Relaxed structures from a DFT study of the etch step (*N)2(*NH)Si(OCH3) + H2O(g) → (*N)2(*NH)Si(OH) + CH3OH(g) (H2O replacing OCH3) on β-Si3N4(0001) with 6.0 NH2 and 6.0 NH per nm²

They can include metastable forms, forms that only their symmetry keeps from distorting, and reference structures, such as a clean host or a free molecule. Many lattices were held, and may come from another functional. Learned potentials proposed many of the starting structures, and made any amorphous part.

A slab (1 C, 48 H, 68 N, 2 O and 45 Si atoms), relaxed in r2SCAN+rVV10 with the first 60 atoms held:
164
Lattice="13.1581 0 0 -6.5791 11.3953 0 0 0 25" pbc="T T F"
H 10.907 0.976 6
H 6.859 1.361 6
H 1.971 1.461 6
H 4.328 4.775 6
H 0.28 5.159 6
H 8.55 5.26 6
H -2.251 8.573 6
H 6.859 8.958 6
H 1.971 9.058 6
H 4.546 1.866 6.36
H -0.657 2.727 6.36
H 9.269 3.005 6.359
H -2.033 5.664 6.36
H 5.922 6.525 6.36
H 2.689 6.803 6.359
H 4.546 9.463 6.36
H -0.657 10.323 6.36
H -3.89 10.602 6.359
N 8.772 0 7.197
Si 10.487 0.212 7.197
Si 7.731 1.379 7.197
Si 1.52 2.207 7.197
N -0.203 2.392 7.197
N 4.609 2.426 7.197
N 8.752 2.779 7.197
N 2.193 3.798 7.197
Si 3.908 4.011 7.197
Si 1.152 5.177 7.197
Si 8.099 6.006 7.197
N -1.97 6.225 7.197
N 6.376 6.191 7.197
N 2.173 6.577 7.197
N -4.386 7.597 7.197
Si -2.672 7.809 7.197
Si 7.731 8.975 7.197
Si 1.52 9.804 7.197
N -0.203 9.989 7.197
N 4.609 10.023 7.197
N -4.406 10.375 7.197
N 4.386 0 8.649
N 10.985 1.02 8.649
N 1.97 1.372 8.649
N 6.783 1.406 8.649
Si 5.059 1.591 8.649
Si -1.152 2.42 8.649
Si 9.251 3.586 8.649
N -2.193 3.799 8.649
N 4.406 4.818 8.649
N 0.203 5.205 8.649
N 8.549 5.171 8.649
Si -1.52 5.389 8.649
Si 5.427 6.218 8.649
Si 2.672 7.384 8.649
N 4.386 7.597 8.649
N -2.173 8.617 8.649
N 1.97 8.969 8.649
N 6.782 9.003 8.649
Si 5.059 9.188 8.649
Si -1.152 10.017 8.649
Si -3.908 11.183 8.649
N 8.771 0 10.129
Si 10.493 0.2 10.103
Si 7.737 1.39 10.101
Si 1.509 2.212 10.097
N -0.218 2.392 10.099
N 4.614 2.413 10.094
N 8.761 2.791 10.093
N 2.193 3.803 10.122
Si 3.914 4 10.1
Si 1.159 5.19 10.099
Si 8.087 6.006 10.101
N -1.964 6.208 10.095
N 6.363 6.189 10.092
N 2.18 6.592 10.095
N -4.384 7.597 10.129
Si -2.665 7.797 10.102
Si 7.739 8.986 10.101
Si 1.505 9.805 10.101
N -0.221 9.989 10.095
N 4.618 10.01 10.094
N -4.402 10.391 10.095
N 1.964 1.388 11.548
N 10.989 0.999 11.559
N 6.788 1.417 11.551
Si 5.069 1.582 11.553
Si -1.159 2.396 11.565
Si 9.247 3.598 11.556
N 4.416 4.801 11.552
N 0.21 5.217 11.554
N 8.539 5.173 11.552
Si -1.511 5.382 11.557
Si 5.422 6.207 11.555
Si 2.674 7.405 11.553
N 4.391 7.599 11.646
N -2.166 8.596 11.556
N 1.953 8.973 11.553
N 6.795 9.006 11.551
Si 5.079 9.187 11.557
Si -1.167 10.004 11.557
Si -3.921 11.199 11.559
N -2.199 11.392 11.65
N -2.188 3.79 11.66
N 4.552 2.45 12.935
N 8.743 2.726 12.934
N -2.015 6.247 12.943
N 6.423 6.206 12.939
N 2.186 6.528 12.935
N -0.159 10.012 12.937
N 4.572 10.056 12.941
N -4.43 10.323 12.929
Si 10.474 0.23 13.03
Si 7.718 1.361 13.013
Si 1.55 2.221 13.006
N -0.147 2.383 12.957
Si 3.899 4.028 13.013
Si 1.156 5.169 12.997
Si 8.119 6 13.018
Si -2.683 7.826 13.021
Si 7.721 8.951 13.017
Si 1.536 9.806 13.016
N 2.194 3.81 13.139
N 8.766 -0.001 13.17
N 8.774 7.59 13.176
H 9.507 2.666 13.61
H -2.466 5.618 13.612
H 2.952 6.466 13.608
H 6.097 6.9 13.616
H 4.152 9.423 13.624
H -0.501 10.687 13.622
H 4.21 1.821 13.657
H -0.522 3 13.672
H -3.74 10.373 13.675
N 10.85 1.134 14.435
N 6.718 1.294 14.423
O 2.105 1.456 14.353
N 4.325 4.918 14.43
N 8.697 5.172 14.417
H -0.5 5.948 14.429
N -2.237 8.717 14.432
N 6.711 8.837 14.415
N 2.107 8.979 14.419
N 0.181 5.19 14.456
H 6.091 2.071 14.583
H 8.41 4.215 14.563
H 5.304 5.141 14.556
H 1.812 8.022 14.555
H -1.256 8.926 14.56
H 6.032 9.57 14.565
H 0.499 0.182 14.73
H 11.766 1.447 14.711
C 1.321 0.684 15.246
H 10.254 1.01 15.24
H 0.804 5.337 15.247
H 7.214 1.05 15.271
H 3.919 4.543 15.279
H 8.681 5.705 15.275
H -2.66 8.385 15.288
H 7.21 8.623 15.269
H 2.073 9.512 15.277
H -0.689 3.916 15.563
H -4.621 11.312 15.698
H 0.911 1.324 16.035
O -1.018 3.26 16.219
H -0.517 3.455 17.016

A slab (1 C, 48 H, 68 N, 2 O and 45 Si atoms), relaxed in r2SCAN+rVV10 with the first 60 atoms held:
164
Lattice="13.1581 0 0 -6.5791 11.3953 0 0 0 25" pbc="T T F"
H 10.907 0.976 6
H 6.859 1.361 6
H 1.971 1.461 6
H 4.328 4.775 6
H 0.28 5.159 6
H 8.55 5.26 6
H -2.251 8.573 6
H 6.859 8.958 6
H 1.971 9.058 6
H 4.546 1.866 6.36
H -0.657 2.727 6.36
H 9.269 3.005 6.359
H -2.033 5.664 6.36
H 5.922 6.525 6.36
H 2.689 6.803 6.359
H 4.546 9.463 6.36
H -0.657 10.323 6.36
H -3.89 10.602 6.359
N 8.772 0 7.197
Si 10.487 0.212 7.197
Si 7.731 1.379 7.197
Si 1.52 2.207 7.197
N -0.203 2.392 7.197
N 4.609 2.426 7.197
N 8.752 2.779 7.197
N 2.193 3.798 7.197
Si 3.908 4.011 7.197
Si 1.152 5.177 7.197
Si 8.099 6.006 7.197
N -1.97 6.225 7.197
N 6.376 6.191 7.197
N 2.173 6.577 7.197
N -4.386 7.597 7.197
Si -2.672 7.809 7.197
Si 7.731 8.975 7.197
Si 1.52 9.804 7.197
N -0.203 9.989 7.197
N 4.609 10.023 7.197
N -4.406 10.375 7.197
N 4.386 0 8.649
N 10.985 1.02 8.649
N 1.97 1.372 8.649
N 6.783 1.406 8.649
Si 5.059 1.591 8.649
Si -1.152 2.42 8.649
Si 9.251 3.586 8.649
N -2.193 3.799 8.649
N 4.406 4.818 8.649
N 0.203 5.205 8.649
N 8.549 5.171 8.649
Si -1.52 5.389 8.649
Si 5.427 6.218 8.649
Si 2.672 7.384 8.649
N 4.386 7.597 8.649
N -2.173 8.617 8.649
N 1.97 8.969 8.649
N 6.782 9.003 8.649
Si 5.059 9.188 8.649
Si -1.152 10.017 8.649
Si -3.908 11.183 8.649
Si 10.494 0.2 10.102
Si 7.74 1.389 10.102
Si 1.503 2.21 10.094
N -0.221 2.393 10.093
N 4.617 2.414 10.096
N 8.757 2.794 10.095
N 2.192 3.798 10.129
Si 3.913 4.001 10.104
Si 1.159 5.19 10.103
Si 8.084 6.007 10.101
N -1.96 6.213 10.095
N 6.359 6.191 10.094
N 2.182 6.591 10.094
N -4.387 7.598 10.131
Si -2.665 7.797 10.1
Si 7.738 8.988 10.102
Si 1.508 9.803 10.102
N -0.217 9.987 10.092
N 4.62 10.011 10.094
N -4.392 10.385 10.096
N 2.195 11.394 10.13
N 1.946 1.37 11.542
Si -3.903 11.202 11.549
N 10.989 1.005 11.554
N 6.798 1.412 11.555
Si 5.08 1.587 11.554
Si -1.169 2.412 11.553
Si 9.242 3.606 11.557
N 10.961 3.802 11.644
N 4.404 4.805 11.557
N 0.218 5.217 11.558
N 8.531 5.181 11.557
Si -1.501 5.385 11.557
Si 5.414 6.206 11.556
Si 2.67 7.397 11.558
N 4.389 7.6 11.645
N -2.171 8.603 11.554
N 1.953 8.97 11.556
N 6.8 9.036 11.561
Si 5.075 9.188 11.558
Si -1.157 10.004 11.553
N -2.188 11.393 11.645
N -0.162 2.43 12.93
N 4.572 2.459 12.925
N 8.745 2.732 12.939
N 6.423 6.232 12.933
N -2.013 6.251 12.939
N 2.182 6.513 12.938
N -0.155 10.014 12.936
N 4.56 10.054 12.937
Si 10.475 0.233 13.02
Si 7.72 1.368 13.023
Si 1.526 2.217 12.993
Si 3.903 4.025 13.029
Si 1.148 5.155 13.025
Si 8.116 6.019 13.017
Si -2.676 7.82 13.015
Si 7.723 8.971 13.026
Si 1.542 9.807 13.018
N -4.389 10.349 12.973
N 8.77 0.003 13.18
N 2.195 3.784 13.185
N -4.382 7.612 13.177
H 9.5 2.69 13.625
H -0.496 3.11 13.615
H -2.428 5.619 13.625
H 2.935 6.462 13.627
H 6.078 6.905 13.619
H 4.139 9.42 13.618
H -3.572 10.183 13.573
H -0.489 10.706 13.609
H 4.378 1.866 13.726
H 1.882 0.354 14.066
O 1.946 1.313 14.311
N 10.916 1.139 14.421
N 6.734 1.276 14.436
N 4.342 4.915 14.438
N 0.148 5.079 14.428
N 8.679 5.191 14.424
N -2.242 8.743 14.413
N 6.717 8.902 14.423
N 2.105 8.972 14.419
H 5.328 5.13 14.519
H -1.26 8.95 14.542
H 11.896 1.343 14.564
H 8.361 4.24 14.559
H -0.508 5.831 14.588
H 1.811 8.014 14.554
H 6.046 9.647 14.552
H 6.088 2.013 14.688
H 10.473 0.836 15.279
H 7.216 0.929 15.255
H 4.021 4.452 15.283
H 0.631 4.812 15.275
H 8.611 5.725 15.281
H -2.673 8.43 15.273
H 7.202 8.688 15.284
H 2.075 9.5 15.281
H 3.156 1.808 15.461
H 4.499 0.012 16.048
O 3.96 2.031 15.978
C 4.315 0.87 16.71
H 5.237 1.087 17.254
H 3.543 0.596 17.441

A slab (1 C, 48 H, 68 N, 2 O and 45 Si atoms), relaxed in r2SCAN+rVV10 with the first 60 atoms held:
164
Lattice="13.1581 0 0 -6.5791 11.3953 0 0 0 25" pbc="T T F"
H 10.907 0.976 6
H 6.859 1.361 6
H 1.971 1.461 6
H 4.328 4.775 6
H 0.28 5.159 6
H 8.55 5.26 6
H -2.251 8.573 6
H 6.859 8.958 6
H 1.971 9.058 6
H 4.546 1.866 6.36
H -0.657 2.727 6.36
H 9.269 3.005 6.359
H -2.033 5.664 6.36
H 5.922 6.525 6.36
H 2.689 6.803 6.359
H 4.546 9.463 6.36
H -0.657 10.323 6.36
H -3.89 10.602 6.359
N 8.772 0 7.197
Si 10.487 0.212 7.197
Si 7.731 1.379 7.197
Si 1.52 2.207 7.197
N -0.203 2.392 7.197
N 4.609 2.426 7.197
N 8.752 2.779 7.197
N 2.193 3.798 7.197
Si 3.908 4.011 7.197
Si 1.152 5.177 7.197
Si 8.099 6.006 7.197
N -1.97 6.225 7.197
N 6.376 6.191 7.197
N 2.173 6.577 7.197
N -4.386 7.597 7.197
Si -2.672 7.809 7.197
Si 7.731 8.975 7.197
Si 1.52 9.804 7.197
N -0.203 9.989 7.197
N 4.609 10.023 7.197
N -4.406 10.375 7.197
N 4.386 0 8.649
N 10.985 1.02 8.649
N 1.97 1.372 8.649
N 6.783 1.406 8.649
Si 5.059 1.591 8.649
Si -1.152 2.42 8.649
Si 9.251 3.586 8.649
N -2.193 3.799 8.649
N 4.406 4.818 8.649
N 0.203 5.205 8.649
N 8.549 5.171 8.649
Si -1.52 5.389 8.649
Si 5.427 6.218 8.649
Si 2.672 7.384 8.649
N 4.386 7.597 8.649
N -2.173 8.617 8.649
N 1.97 8.969 8.649
N 6.782 9.003 8.649
Si 5.059 9.188 8.649
Si -1.152 10.017 8.649
Si -3.908 11.183 8.649
N 8.772 0 10.132
Si 10.493 0.2 10.102
Si 7.738 1.39 10.101
Si 1.508 2.212 10.094
N -0.219 2.388 10.098
N 4.614 2.412 10.094
N 8.761 2.791 10.094
N 2.192 3.8 10.12
Si 3.913 4 10.099
Si 1.159 5.191 10.101
Si 8.087 6.007 10.101
N -1.963 6.21 10.095
N 6.362 6.191 10.092
N 2.181 6.592 10.095
N -4.386 7.598 10.131
Si -2.665 7.796 10.102
Si 7.737 8.986 10.101
Si 1.505 9.805 10.102
N -0.22 9.99 10.095
N 4.618 10.01 10.095
N -4.402 10.391 10.095
N 1.959 1.381 11.55
N 4.416 4.802 11.548
N 10.99 1.001 11.559
N 6.79 1.415 11.552
Si 5.07 1.585 11.553
Si -1.162 2.403 11.562
Si 9.249 3.6 11.555
N 0.215 5.217 11.553
N 8.54 5.175 11.551
Si -1.503 5.386 11.558
Si 5.42 6.206 11.554
Si 2.668 7.401 11.557
N 4.387 7.597 11.65
N -2.169 8.6 11.555
N 1.952 8.974 11.555
N 6.793 9.013 11.554
Si 5.075 9.185 11.558
Si -1.167 10.005 11.555
Si -3.917 11.195 11.559
N -2.188 3.795 11.655
N -2.198 11.394 11.651
N 4.558 2.457 12.932
N 8.746 2.726 12.933
N 6.428 6.208 12.932
N -2.008 6.255 12.94
N 2.169 6.534 12.941
N -0.164 10.012 12.939
N 4.562 10.053 12.944
N -4.425 10.327 12.936
Si 10.465 0.228 13.019
Si 7.718 1.363 13.014
Si 1.538 2.238 12.983
N -0.157 2.4 12.958
Si 3.904 4.039 13.017
Si 1.142 5.171 13.019
Si 8.122 6.004 13.015
Si -2.679 7.826 13.019
Si 7.722 8.95 13.016
Si 1.53 9.802 13.018
N 2.199 3.81 13.13
N -4.382 7.594 13.177
N 2.182 11.393 13.177
H 9.502 2.673 13.618
H -0.471 3.12 13.615
H -2.42 5.622 13.627
H 2.928 6.476 13.622
H 6.09 6.884 13.619
H 4.122 9.417 13.612
H -0.509 10.683 13.626
H 4.259 1.83 13.673
H -3.706 10.335 13.658
N 10.871 1.147 14.424
N 6.721 1.306 14.429
O 2.038 1.509 14.4
N 4.319 4.929 14.424
N 0.163 5.051 14.43
N 8.686 5.174 14.422
N -2.243 8.725 14.432
N 6.71 8.836 14.413
N 2.098 8.977 14.425
H 6 9.542 14.548
H 0.482 0.129 14.572
H 11.835 1.408 14.57
H 6.118 2.1 14.599
H 8.372 4.221 14.553
H 5.291 5.15 14.586
H -0.507 5.785 14.609
H 1.8 8.02 14.561
H -1.258 8.91 14.567
C 1.219 0.65 15.183
H 10.433 0.835 15.28
H 7.227 1.054 15.27
H 3.828 4.652 15.268
H 0.671 4.776 15.265
H 8.609 5.709 15.278
H -2.665 8.369 15.281
H 7.198 8.628 15.274
H 2.036 9.511 15.282
H 2.277 2.915 15.587
H -4.726 11.297 15.666
H 0.704 1.238 15.956
O 2.28 3.581 16.304
H 2.359 3.073 17.116

A slab (1 C, 48 H, 68 N, 2 O and 45 Si atoms), relaxed in r2SCAN+rVV10 with the first 60 atoms held:
164
Lattice="13.1581 0 0 -6.5791 11.3953 0 0 0 25" pbc="T T F"
H 10.907 0.976 6
H 6.859 1.361 6
H 1.971 1.461 6
H 4.328 4.775 6
H 0.28 5.159 6
H 8.55 5.26 6
H -2.251 8.573 6
H 6.859 8.958 6
H 1.971 9.058 6
H 4.546 1.866 6.36
H -0.657 2.727 6.36
H 9.269 3.005 6.359
H -2.033 5.664 6.36
H 5.922 6.525 6.36
H 2.689 6.803 6.359
H 4.546 9.463 6.36
H -0.657 10.323 6.36
H -3.89 10.602 6.359
N 8.772 0 7.197
Si 10.487 0.212 7.197
Si 7.731 1.379 7.197
Si 1.52 2.207 7.197
N -0.203 2.392 7.197
N 4.609 2.426 7.197
N 8.752 2.779 7.197
N 2.193 3.798 7.197
Si 3.908 4.011 7.197
Si 1.152 5.177 7.197
Si 8.099 6.006 7.197
N -1.97 6.225 7.197
N 6.376 6.191 7.197
N 2.173 6.577 7.197
N -4.386 7.597 7.197
Si -2.672 7.809 7.197
Si 7.731 8.975 7.197
Si 1.52 9.804 7.197
N -0.203 9.989 7.197
N 4.609 10.023 7.197
N -4.406 10.375 7.197
N 4.386 0 8.649
N 10.985 1.02 8.649
N 1.97 1.372 8.649
N 6.783 1.406 8.649
Si 5.059 1.591 8.649
Si -1.152 2.42 8.649
Si 9.251 3.586 8.649
N -2.193 3.799 8.649
N 4.406 4.818 8.649
N 0.203 5.205 8.649
N 8.549 5.171 8.649
Si -1.52 5.389 8.649
Si 5.427 6.218 8.649
Si 2.672 7.384 8.649
N 4.386 7.597 8.649
N -2.173 8.617 8.649
N 1.97 8.969 8.649
N 6.782 9.003 8.649
Si 5.059 9.188 8.649
Si -1.152 10.017 8.649
Si -3.908 11.183 8.649
N 8.769 0 10.128
Si 10.489 0.198 10.099
Si 7.736 1.391 10.102
Si 1.513 2.213 10.094
N -0.217 2.387 10.101
N 4.615 2.413 10.094
N 8.762 2.791 10.095
N 2.194 3.802 10.113
Si 3.914 4 10.1
Si 1.16 5.19 10.099
Si 8.086 6.007 10.101
N -1.963 6.209 10.096
N 6.362 6.19 10.093
N 2.179 6.594 10.096
N -4.385 7.597 10.129
Si -2.665 7.796 10.102
Si 7.738 8.986 10.101
Si 1.504 9.805 10.101
N -0.221 9.99 10.095
N 4.618 10.011 10.095
N -4.402 10.391 10.095
N 1.968 1.387 11.546
N 4.411 4.803 11.55
N 10.977 1.002 11.555
N 6.789 1.419 11.554
Si 5.068 1.587 11.556
Si -1.164 2.396 11.556
Si 9.249 3.601 11.556
N 0.216 5.212 11.551
N 8.541 5.175 11.552
Si -1.502 5.386 11.559
Si 5.418 6.204 11.556
Si 2.668 7.405 11.557
N 4.387 7.597 11.65
N -2.17 8.601 11.554
N 1.953 8.978 11.556
N 6.793 9.011 11.553
Si 5.076 9.184 11.556
Si -1.167 10.005 11.556
Si -3.918 11.197 11.559
N 4.381 -0.001 11.652
N -2.185 3.792 11.665
N -0.149 2.348 12.948
N 4.555 2.46 12.933
N 8.744 2.727 12.935
N 6.427 6.204 12.933
N -2.014 6.257 12.936
N 2.162 6.545 12.942
N -0.163 10.011 12.939
N 4.566 10.054 12.941
N -4.433 10.332 12.936
Si 10.462 0.224 13.015
Si 7.714 1.366 13.017
Si 1.551 2.227 12.993
Si 3.899 4.04 13.021
Si 1.153 5.175 13.014
Si 8.121 6.005 13.015
Si -2.682 7.83 13.02
Si 7.719 8.953 13.018
Si 1.531 9.803 13.021
N 2.189 3.808 13.112
N 8.76 0.002 13.176
N -4.384 7.596 13.176
H 9.486 2.71 13.634
H -2.423 5.632 13.631
H 2.916 6.489 13.63
H 6.086 6.873 13.625
H 4.13 9.419 13.614
H -0.51 10.681 13.626
H 4.257 1.836 13.677
H -0.625 2.771 13.735
H -3.723 10.354 13.667
N 10.888 1.115 14.446
N 6.72 1.304 14.43
O 2.072 1.513 14.395
N 4.304 4.929 14.428
N 8.687 5.176 14.426
N -2.244 8.724 14.431
N 6.71 8.837 14.415
N 2.105 8.987 14.428
N 0.294 5.272 14.518
H 6.11 2.089 14.613
H 8.333 4.24 14.575
H 5.275 5.143 14.602
H -0.329 6.074 14.554
H 1.818 8.031 14.588
H -1.264 8.926 14.573
H 6 9.541 14.558
H 0.563 0.104 14.677
H 11.861 1.108 14.72
H -0.256 4.47 14.804
C 1.298 0.678 15.244
H 10.314 0.859 15.241
H 7.203 1.018 15.272
H 3.801 4.66 15.272
H 8.616 5.726 15.273
H -2.678 8.393 15.284
H 7.194 8.615 15.275
H 2.076 9.531 15.281
H 2.255 3.102 15.67
H -4.612 11.365 15.741
H 1.62 4.467 15.876
H 0.806 1.288 16.012
O 2.166 3.802 16.335

A slab (1 C, 48 H, 68 N, 2 O and 45 Si atoms), relaxed in r2SCAN+rVV10 with the first 60 atoms held:
164
Lattice="13.1581 0 0 -6.5791 11.3953 0 0 0 25" pbc="T T F"
H 10.907 0.976 6
H 6.859 1.361 6
H 1.971 1.461 6
H 4.328 4.775 6
H 0.28 5.159 6
H 8.55 5.26 6
H -2.251 8.573 6
H 6.859 8.958 6
H 1.971 9.058 6
H 4.546 1.866 6.36
H -0.657 2.727 6.36
H 9.269 3.005 6.359
H -2.033 5.664 6.36
H 5.922 6.525 6.36
H 2.689 6.803 6.359
H 4.546 9.463 6.36
H -0.657 10.323 6.36
H -3.89 10.602 6.359
N 8.772 0 7.197
Si 10.487 0.212 7.197
Si 7.731 1.379 7.197
Si 1.52 2.207 7.197
N -0.203 2.392 7.197
N 4.609 2.426 7.197
N 8.752 2.779 7.197
N 2.193 3.798 7.197
Si 3.908 4.011 7.197
Si 1.152 5.177 7.197
Si 8.099 6.006 7.197
N -1.97 6.225 7.197
N 6.376 6.191 7.197
N 2.173 6.577 7.197
N -4.386 7.597 7.197
Si -2.672 7.809 7.197
Si 7.731 8.975 7.197
Si 1.52 9.804 7.197
N -0.203 9.989 7.197
N 4.609 10.023 7.197
N -4.406 10.375 7.197
N 4.386 0 8.649
N 10.985 1.02 8.649
N 1.97 1.372 8.649
N 6.783 1.406 8.649
Si 5.059 1.591 8.649
Si -1.152 2.42 8.649
Si 9.251 3.586 8.649
N -2.193 3.799 8.649
N 4.406 4.818 8.649
N 0.203 5.205 8.649
N 8.549 5.171 8.649
Si -1.52 5.389 8.649
Si 5.427 6.218 8.649
Si 2.672 7.384 8.649
N 4.386 7.597 8.649
N -2.173 8.617 8.649
N 1.97 8.969 8.649
N 6.782 9.003 8.649
Si 5.059 9.188 8.649
Si -1.152 10.017 8.649
Si -3.908 11.183 8.649
N 8.772 0 10.13
Si 10.493 0.2 10.104
Si 7.738 1.389 10.101
Si 1.509 2.212 10.096
N -0.218 2.391 10.1
N 4.615 2.413 10.094
N 8.761 2.79 10.094
N 2.193 3.803 10.122
Si 3.914 4 10.1
Si 1.159 5.191 10.099
Si 8.087 6.006 10.101
N -1.964 6.208 10.095
N 6.363 6.188 10.092
N 2.18 6.592 10.095
N -4.384 7.596 10.129
Si -2.665 7.796 10.102
Si 7.739 8.986 10.101
Si 1.505 9.806 10.101
N -0.221 9.989 10.095
N 4.619 10.011 10.094
N -4.402 10.391 10.095
N 1.966 1.389 11.547
N 10.99 0.998 11.56
N 6.789 1.416 11.552
Si 5.069 1.582 11.554
Si -1.159 2.396 11.565
Si 9.247 3.597 11.556
N 4.417 4.801 11.553
N 0.211 5.218 11.555
N 8.539 5.173 11.552
Si -1.511 5.383 11.557
Si 5.422 6.207 11.555
Si 2.675 7.406 11.551
N 4.391 7.598 11.645
N -2.166 8.595 11.556
N 1.953 8.973 11.553
N 6.795 9.005 11.551
Si 5.079 9.187 11.556
Si -1.167 10.004 11.557
Si -3.921 11.199 11.56
N -2.188 3.79 11.66
N -2.199 11.392 11.651
N 4.553 2.45 12.935
N 8.743 2.726 12.935
N -2.015 6.247 12.944
N 6.423 6.207 12.939
N 2.188 6.529 12.934
N -0.16 10.01 12.938
N 4.571 10.054 12.939
N -4.432 10.324 12.929
Si 10.475 0.227 13.03
Si 7.719 1.36 13.012
Si 1.551 2.222 13.005
N -0.146 2.385 12.956
Si 3.9 4.028 13.013
Si 1.158 5.17 12.997
Si 8.119 6.001 13.018
Si -2.683 7.826 13.021
Si 7.721 8.951 13.016
Si 1.536 9.805 13.015
N 2.195 3.811 13.14
N 8.773 7.591 13.177
N 2.187 11.393 13.17
H 9.508 2.667 13.61
H -2.466 5.617 13.612
H 2.954 6.469 13.607
H 6.097 6.901 13.615
H 4.155 9.42 13.623
H -0.501 10.686 13.623
H 4.21 1.821 13.657
H -0.523 2.996 13.676
H -3.745 10.379 13.678
O 2.107 1.45 14.348
N 10.851 1.123 14.439
N 6.72 1.293 14.424
N 4.328 4.919 14.43
N 8.694 5.172 14.417
H -0.494 5.956 14.425
N -2.238 8.716 14.433
N 6.71 8.838 14.415
N 2.105 8.977 14.42
N 0.19 5.201 14.46
H 6.094 2.071 14.583
H 8.409 4.213 14.558
H 5.306 5.144 14.553
H 1.807 8.022 14.556
H -1.258 8.926 14.563
H 6.031 9.572 14.562
H 0.505 0.174 14.732
H 11.763 1.446 14.718
C 1.31 0.701 15.249
H 10.244 1.017 15.237
H 0.821 5.368 15.241
H 7.217 1.048 15.271
H 3.924 4.545 15.28
H 8.669 5.702 15.277
H -2.665 8.384 15.287
H 7.212 8.63 15.269
H 2.07 9.512 15.277
H -0.671 3.936 15.55
H -4.632 11.35 15.737
H 0.877 1.362 16.008
O -1.034 3.267 16.177
H -0.633 3.489 17.022

A slab (1 C, 48 H, 68 N, 2 O and 45 Si atoms), relaxed in r2SCAN+rVV10 with the first 60 atoms held:
164
Lattice="13.1581 0 0 -6.5791 11.3953 0 0 0 25" pbc="T T F"
H 10.907 0.976 6
H 6.859 1.361 6
H 1.971 1.461 6
H 4.328 4.775 6
H 0.28 5.159 6
H 8.55 5.26 6
H -2.251 8.573 6
H 6.859 8.958 6
H 1.971 9.058 6
H 4.546 1.866 6.36
H -0.657 2.727 6.36
H 9.269 3.005 6.359
H -2.033 5.664 6.36
H 5.922 6.525 6.36
H 2.689 6.803 6.359
H 4.546 9.463 6.36
H -0.657 10.323 6.36
H -3.89 10.602 6.359
N 8.772 0 7.197
Si 10.487 0.212 7.197
Si 7.731 1.379 7.197
Si 1.52 2.207 7.197
N -0.203 2.392 7.197
N 4.609 2.426 7.197
N 8.752 2.779 7.197
N 2.193 3.798 7.197
Si 3.908 4.011 7.197
Si 1.152 5.177 7.197
Si 8.099 6.006 7.197
N -1.97 6.225 7.197
N 6.376 6.191 7.197
N 2.173 6.577 7.197
N -4.386 7.597 7.197
Si -2.672 7.809 7.197
Si 7.731 8.975 7.197
Si 1.52 9.804 7.197
N -0.203 9.989 7.197
N 4.609 10.023 7.197
N -4.406 10.375 7.197
N 4.386 0 8.649
N 10.985 1.02 8.649
N 1.97 1.372 8.649
N 6.783 1.406 8.649
Si 5.059 1.591 8.649
Si -1.152 2.42 8.649
Si 9.251 3.586 8.649
N -2.193 3.799 8.649
N 4.406 4.818 8.649
N 0.203 5.205 8.649
N 8.549 5.171 8.649
Si -1.52 5.389 8.649
Si 5.427 6.218 8.649
Si 2.672 7.384 8.649
N 4.386 7.597 8.649
N -2.173 8.617 8.649
N 1.97 8.969 8.649
N 6.782 9.003 8.649
Si 5.059 9.188 8.649
Si -1.152 10.017 8.649
Si -3.908 11.183 8.649
N 8.772 0 10.129
Si 10.493 0.2 10.103
Si 7.737 1.389 10.101
Si 1.509 2.212 10.096
N -0.218 2.391 10.1
N 4.615 2.413 10.095
N 8.761 2.791 10.093
N 2.193 3.803 10.123
Si 3.915 4 10.1
Si 1.159 5.191 10.099
Si 8.087 6.006 10.101
N -1.964 6.209 10.095
N 6.363 6.188 10.093
N 2.181 6.592 10.095
N -4.384 7.597 10.129
Si -2.665 7.797 10.102
Si 7.739 8.986 10.1
Si 1.505 9.806 10.1
N -0.221 9.989 10.095
N 4.619 10.01 10.095
N -4.403 10.391 10.095
N 1.965 1.389 11.547
N 10.99 0.998 11.559
N 6.788 1.416 11.551
Si 5.069 1.582 11.554
Si -1.159 2.396 11.565
Si 9.247 3.598 11.556
N 4.416 4.801 11.553
N 0.211 5.218 11.555
N 8.539 5.173 11.552
Si -1.511 5.383 11.557
Si 5.422 6.207 11.555
Si 2.675 7.405 11.551
N 4.391 7.598 11.646
N -2.166 8.596 11.556
N 1.953 8.973 11.553
N 6.795 9.005 11.551
Si 5.079 9.187 11.557
Si -1.167 10.004 11.557
Si -3.921 11.199 11.56
N -2.188 3.79 11.66
N -2.199 11.392 11.651
N 4.553 2.45 12.936
N 8.742 2.726 12.933
N -2.014 6.247 12.943
N 6.424 6.206 12.939
N 2.187 6.53 12.934
N -0.16 10.011 12.938
N 4.571 10.054 12.94
N -4.432 10.324 12.929
Si 10.474 0.228 13.03
Si 7.719 1.359 13.011
Si 1.55 2.222 13.005
N -0.147 2.385 12.956
Si 3.9 4.028 13.014
Si 1.157 5.17 12.998
Si 8.12 6 13.018
Si -2.682 7.826 13.021
Si 7.721 8.951 13.017
Si 1.536 9.805 13.014
N 2.195 3.81 13.142
N 8.774 7.59 13.178
N 2.186 11.393 13.169
H 9.506 2.667 13.609
H -2.466 5.617 13.611
H 2.953 6.469 13.607
H 6.098 6.901 13.615
H 4.154 9.421 13.623
H -0.501 10.686 13.622
H 4.214 1.821 13.659
H -0.522 2.995 13.676
H -3.741 10.374 13.675
N 10.846 1.126 14.438
N 6.721 1.294 14.424
O 2.102 1.451 14.35
N 4.329 4.92 14.429
N 8.696 5.169 14.415
H -0.496 5.952 14.431
N -2.237 8.718 14.431
N 6.71 8.836 14.415
N 2.105 8.98 14.421
H 5.309 5.146 14.548
N 0.187 5.196 14.46
H 6.097 2.074 14.583
H 8.408 4.212 14.558
H 1.806 8.025 14.562
H -1.257 8.927 14.561
H 6.031 9.57 14.564
H 0.489 0.185 14.726
H 11.753 1.46 14.719
C 1.307 0.691 15.244
H 10.24 1.01 15.236
H 0.816 5.356 15.245
H 7.222 1.055 15.27
H 3.93 4.549 15.282
H 8.685 5.698 15.277
H -2.664 8.388 15.287
H 7.209 8.62 15.268
H 2.064 9.52 15.275
H -0.687 3.929 15.56
H -4.641 11.325 15.713
H 0.889 1.342 16.02
O -1.046 3.268 16.195
H -0.487 3.356 16.971
